Calculated properties

SiC [P2₁, No. 4] by r²SCAN → formation energy per atom -0.26 eV atom⁻¹ [experiment: SiC (cubic, beta, F-43m): formation enthalpy = -65.3 kJ/mol (298.15 K)]
ThCo₂Si [Cmcm, No. 63] by vdW-DF-cx → formation energy per atom -0.64 eV atom⁻¹
CdInBr₃ [Pnma, No. 62] by r2SCAN+rVV10 → formation energy per atom -0.93 eV atom⁻¹
Mg₃AsN [Imma, No. 74] by r²SCAN → formation energy per atom -0.90 eV atom⁻¹
Hf₁₂N₁₃ [R-3, No. 148] by r²SCAN → formation energy per atom -1.91 eV atom⁻¹
Li2MgTi3O8 [P4332] by r²SCAN → formation energy per atom -3.09 eV atom⁻¹
Cs₂NaLaI₆ [Fm-3m, No. 225] by HSE → formation energy per atom -1.67 eV atom⁻¹
Mg₂VRh₄Al [Fd-3m, No. 227] by r²SCAN → formation energy per atom -0.70 eV atom⁻¹
BaAuC₆ [Pmm2, No. 25] by r2SCAN+rVV10 → formation energy per atom -0.18 eV atom⁻¹
KCoGa₂ [Cmme, No. 67] by r²SCAN → formation energy per atom -0.01 eV atom⁻¹
Lu₆Os₆Ga₁₆Si [R3m, No. 160] by r²SCAN → formation energy per atom -0.49 eV atom⁻¹
Ir₂Ga [Pnma, No. 62] by r²SCAN → formation energy per atom -0.21 eV atom⁻¹